Simulation summary

Within HSE06 hybrid DFT, interstitial H in non-crystalline In-Sc oxide of metal ratio In:Sc = 5:1 (averaged over sites) (remark: a learned potential made the glass; not checked against measurements; the RPA puts such levels lower in energy) is found to have an energy below the CB edge at which the +1 and -1 charge states have equal formation energies (only the hydride counted for -1) of -1.01 eV.
Within HSE06 hybrid DFT, interstitial B in trigonal Te (P3121) (remark: an unsure finite-size correction; a lower state may be missing; spin-orbit coupling matters here, and is left out; a charge may not be stable; this method missed its lab check) is found to have a transition level ε(+/0) measured down from the CBM of 0.33 eV and a transition level ε(0/-) measured down from the CBM of 0.18 eV.